Calculated properties

| compound | space group | theory | bulk modulus K [GPa] |
|---|---|---|---|
| Pd₂GeO₆ | C2/m | rVV10 | 79 |
| Zr3Ti5N8 | R-3m | PET-OMAD-S (machine-learned potential) | 249 |